PET-MAD-S 1.6 (machine-learned potential) predicts that a neutral Sb-on-Al antisite in InAlAsSb in P3m1 (36-atom cell, from the pure elements) has a formation energy of 2.0 eV.